First-principles data

SCAN predicts that Fe4Al3GaGe4 (I4mm) (remark: doubtful: it includes the strain energy of another functional's geometry) has a mixing energy relative to FeAlGe and FeGaGe in the P4/nmm structure of 0.141 meV per atom.